Computed values

* ordered Cd0.25Zn0.75S, (11-20)-oriented slab, approximately 8 Å thick, indexed in the unit cell of the ordered structure: r2SCAN VBM depth below vacuum 6.45 eV
* platinum disulfide (PtS2) in #164, atomically thin sheet, 1-layer: MS2 VBM depth below vacuum 6.60 eV
* tantalum phosphide (TaP) in #187, ε_biaxial = -1.2%, strain plane (0001): WC D(E) averaged from about 0.4 eV below to about 0.4 eV above EF 0.176 states/eV per atom
* GaInLi3(11-20) slab in #160, d_slab = 6.9 Å: PBE workfunction 3.86 eV
* zirconium nitride iodide (ZrNI) in #166, atomically thin sheet, 2L: optB88-vdW electron affinity 4.70 eV
* ordered Mg0.5Zn0.5Si0.5Ge0.5O3 in #146: r2SCAN E_f -2.36 eV/atom
* hawleyite (cadmium sulfide): PBE ω_max(Γ) of the simulation cell 271.3 cm-1
* WSSe in P-6m2: PBE+D3(BJ) length of lattice vector a 3.215 angstrom, cell length c 24.94 angstrom
* strontium zirconate (SrZrO3) in #62, (100) slab, d_slab = 8.7 Å: PW91 (remark: doubtful: it includes the strain energy of another functional's geometry) surface energy σ 1.23 J/m²
* ordered ZnS0.8Te0.2(100) slab in #119, d_slab = 7.7 Å: LDA electron affinity 3.80 eV
* NbAl2Ga in I-4m2: WC computed band gap 0.00 eV
* ordered In0.5Ga0.5Se0.25S0.25Te0.5, atomically thin sheet: PBE computed band gap 1.55 eV